Simulation summary

gallium phosphide [F-43m], Bi on P's site at the coherent twin boundary on (111), ortho-twin, in the 0 charge state by r2SCAN (VASP) (remark: not checked against measurements) => segregation energy (on the site nearest the fault plane, negative if bound) -0.045 eV
aluminum nitride [P63mc], Sc on Al's site at the I2 stacking fault on (0001), charge state 0 by HSE06 on r2SCAN geometries (remark: not checked against measurements) => segregation energy (on the site nearest the fault plane, negative if bound) 0.068 eV, segregation energy (on the lowest site near the fault, negative if bound) -0.021 eV
tungsten [Im-3m], Re on W's site at the top of the slip by 1/2[1-11] on (110) by RPBE on r2SCAN geometries (remark: not checked against measurements) => segregation energy (on the site nearest the fault plane, negative if bound) -0.227 eV
Pt in place of one Al atom in the top plane of the Al(111) surface by r2SCAN+rVV10 on rescaled rev-vdW-DF2 geometries (remark: the same calculation in rev-vdW-DF2 missed its lab check on pure metals; reference state: run without spin, though it may be magnetic) => segregation energy (from the like site 4.7 Å deep, negative if this site is favored) -0.03 eV
GaSb [F-43m], Zn on Ga's site at the coherent twin boundary on (111), a rotation twin, charge -1 by r2SCAN (remark: not checked against measurements) => segregation energy (on the site nearest the fault plane, negative if bound, from the side of the polar fault on which the guest's energy is lower) 0.018 eV, segregation energy (on the lowest site near the fault, negative if bound, from the side of the polar fault on which the guest's energy is lower) 0.008 eV
zinc selenide [F-43m], Na on Zn's site at the coherent twin boundary on (111), ortho-twin, in the -1 charge state by HSE06 on r2SCAN geometries (remark: not checked against measurements) => segregation energy (on the site nearest the fault plane, negative if bound, from the side of the polar fault on which the guest's energy is lower) -0.019 eV
scandium trialuminide [Pm-3m], Al on Sc's site at the coherent twin boundary on (111), mirror twin by RPBE on rescaled r2SCAN geometries (VASP) (remark: not checked against measurements) => segregation energy (on the site nearest the fault plane, negative if bound) -0.106 eV
copper [Fm-3m], Ni on Cu's site at the top of the slip by 1/6[11-2] on (111) by r2SCAN (remark: not checked against measurements) => segregation energy (on the site nearest the fault plane, negative if bound) 0.030 eV, segregation energy (on the lowest site near the fault, negative if bound) -0.004 eV, change in the fault energy per 1% of sites (estimated for a dilute random solution) 1.2 mJ/m²
silicon carbide [P63mc], S on C's site at the single Shockley stacking fault (3,1) on (0001), polytype 4H, Zhdanov numbers along the outward normal of the Si face, net charge 0 by HSE06 on r2SCAN geometries (VASP) (remark: not checked against measurements; a lower structure may be missing) => segregation energy (on the site nearest the fault plane, negative if bound, from the bulk's hexagonal site) -0.030 eV, segregation energy (on the lowest site near the fault, negative if bound, from the bulk's hexagonal site) -0.381 eV
ruthenium [P63/mmc], interstitial F at the coherent twin boundary on (10-12) by r2SCAN (remark: not checked against measurements) => segregation energy (on the lowest site in the fault, negative if bound) -1.962 eV
InP [F-43m], Sn on In's site at the intrinsic stacking fault on (111), charge +1 by PBEsol on rescaled r2SCAN geometries (VASP) (remark: not checked against measurements; uncertain by about 0.005 eV from the potential step across the fault) => segregation energy (on the site nearest the fault plane, negative if bound, from the side of the polar fault on which the guest's energy is lower) 0.017 eV, segregation energy (on the lowest site near the fault, negative if bound, from the side of the polar fault on which the guest's energy is lower) 0.000 eV
tantalum [Im-3m], Au on Ta's site at the top of the slip by 1/2[1-11] on (110) by RPBE on r2SCAN geometries (remark: not checked against measurements) => segregation energy (on the site nearest the fault plane, negative if bound) 0.084 eV, segregation energy (on the lowest site near the fault, negative if bound) 0.049 eV
C in place of one N atom 0.8 Å below the N-terminated ε-TaN(10-11) surface by rev-vdW-DF2 (remark: this method missed its lab check on pure metals; reference state: run without spin, though it may be magnetic) => segregation energy (from the like site 4.8 Å deep, negative if this site is favored) 0.32 eV
rhodium [Fm-3m], Be on Rh's site at the coherent twin boundary on (111) by PBEsol on r2SCAN geometries (remark: not checked against measurements) => segregation energy (on the site nearest the fault plane, negative if bound) -0.108 eV
single Pt_Al defect in the first atomic layer of CoAl(110) (Al/Co termination) by r2SCAN+rVV10 on rescaled rev-vdW-DF2 geometries (remark: the same calculation in rev-vdW-DF2 missed its lab check on pure metals; the slab may have a lower magnetic state; reference state: run without spin, though it may be magnetic) => segregation energy (from the like site 4.1 Å deep, negative if this site is favored) -0.97 eV
germanium [Fd-3m], S on Ge's site at the intrinsic stacking fault on (111), charge state 0 by r2SCAN (VASP) (remark: not checked against measurements; the reference site may not be converged; a lower structure may be missing) => segregation energy (on the site nearest the fault plane, negative if bound) -0.278 eV, change in the fault energy per 1% of sites (estimated for a dilute random solution) -14.3 mJ/m²
Ti(0001) slab with a single C-for-Ti substitution at 2.2 Å depth by BEEF-vdW on rescaled rev-vdW-DF2 geometries (remark: the same calculation in rev-vdW-DF2 missed its lab check on pure metals; magnetic, but relaxed without spin; a whole plane shifted sideways, so it may depend on the slab's size; metastable, as a structure with a displaced host atom lies over 1 eV lower; reference state: metastable, as a structure with a displaced host atom lies over 1 eV lower) => segregation energy (from the like site 4.5 Å deep, negative if this site is favored) -0.46 eV
substitutional Cl on the Si site 0.6 Å below the Ni-terminated δ-Ni2Si(100) surface, axis convention b < a < c, Cl relaxes away from the substitutional site by BEEF-vdW on rescaled rev-vdW-DF2 geometries (remark: the same calculation in rev-vdW-DF2 missed its lab check on pure metals; reference state: metastable, as a structure with a displaced host atom lies lower) => segregation energy (from the like site 3.5 Å deep, negative if this site is favored) -3.51 eV
one B atom filling a single Ta vacancy 3.3 Å beneath the Si-terminated (10-12) facet of TaSi2, B moves off-site on relaxation by r2SCAN+rVV10 on rescaled rev-vdW-DF2 geometries (remark: the same calculation in rev-vdW-DF2 missed its lab check on pure metals; metastable, as the impurity lies lower away from the site; reference state: metastable, as the impurity lies lower away from the site) => segregation energy (from the like site 4.2 Å deep, negative if this site is favored) -1.02 eV
one As atom filling a single Ni vacancy 1.4 Å beneath the Al-terminated (100) facet of NiAl by r2SCAN+rVV10 on rescaled rev-vdW-DF2 geometries (remark: the same calculation in rev-vdW-DF2 missed its lab check on pure metals; metastable, as the impurity lies over 1 eV lower away from the site) => segregation energy (from the like site 4.3 Å deep, negative if this site is favored) -0.28 eV
GaN [P63mc], Cd on Ga's site at the inversion domain boundary of the type IDB* on (10-10), charge -1 by r2SCAN (remark: not checked against measurements) => segregation energy (on the site nearest the fault plane, negative if bound) -0.061 eV
zirconium [P63/mmc], Al on Zr's site at the I2 stacking fault on (0001) by r2SCAN (remark: not checked against measurements) => segregation energy (on the site nearest the fault plane, negative if bound) -0.235 eV
aluminum antimonide [F-43m], Ga on Al's site at the intrinsic stacking fault on (111), charge state 0 by HSE06 on r2SCAN geometries (VASP) (remark: not checked against measurements) => segregation energy (on the site nearest the fault plane, negative if bound) 0.007 eV, segregation energy (on the lowest site near the fault, negative if bound) 0.004 eV
iridium [Fm-3m], interstitial He at the coherent twin boundary on (111) by PBEsol on r2SCAN geometries (remark: not checked against measurements) => segregation energy (on the lowest site in the fault, negative if bound) -0.091 eV
gallium arsenide [F-43m], Sn on Ga's site at the antiphase boundary on (110), after a lateral shift from the ideal structure, charge state +1 by HSE06 on r2SCAN geometries (remark: not checked against measurements) => segregation energy (on the site nearest the fault plane, negative if bound) -0.277 eV
aluminum phosphide [F-43m], Be on Al's site at the intrinsic stacking fault on (111), charge state -1 by r2SCAN (VASP) (remark: not checked against measurements; uncertain by about 0.005 eV from the potential step across the fault) => segregation energy (on the site nearest the fault plane, negative if bound, from the side of the polar fault on which the guest's energy is lower) 0.053 eV, segregation energy (on the lowest site near the fault, negative if bound, from the side of the polar fault on which the guest's energy is lower) 0.000 eV
rhodium aluminide [Pm-3m], Pd on Al's site at the antiphase boundary on (110), 1/2[1-11] translation, with the structure then moved off ideal parallel to the fault plane by r2SCAN (remark: not checked against measurements; the reference site may not be converged) => segregation energy (on the site nearest the fault plane, negative if bound) 0.143 eV
indium arsenide [F-43m], interstitial H at the intrinsic stacking fault on (111), charge state +1 by PBEsol on rescaled r2SCAN geometries (VASP) (remark: not checked against measurements; uncertain by about 0.005 eV from the potential step across the fault) => segregation energy (on the lowest site in the fault, negative if bound, from the side of the polar fault on which the guest's energy is lower) -0.040 eV
silver [Fm-3m], Cd on Ag's site at the intrinsic stacking fault on (111) by RPBE on rescaled r2SCAN geometries (VASP) (remark: not checked against measurements) => segregation energy (on the site nearest the fault plane, negative if bound) -0.008 eV
InN [P63mc], Y on In's site at the inversion domain boundary of the type IDB* on (10-10), charge 0 by HSE06 on r2SCAN geometries (remark: not checked against measurements) => segregation energy (on the site nearest the fault plane, negative if bound) -0.037 eV
zinc oxide [P63mc], Na on Zn's site at the inversion domain boundary of the type IDB* on (10-10), charge state -1 by PBEsol on r2SCAN geometries (remark: not checked against measurements) => segregation energy (on the site nearest the fault plane, negative if bound) -0.095 eV
niobium [Im-3m], V on Nb's site at the coherent twin boundary on (112), with an in-plane translation away from the ideal structure by PBEsol on r2SCAN geometries (remark: not checked against measurements; the reference site may not be converged; this method finds another magnetic state) => segregation energy (on the site nearest the fault plane, negative if bound) -0.040 eV